First-principles data

crystal  symmetry  method  nearest neighbours (Co–Zn) [Å]  nearest neighbours (Sr–Zn) [Å]
SrCoZn3  Pm-3m  DFT-r2SCAN  2.32  3.28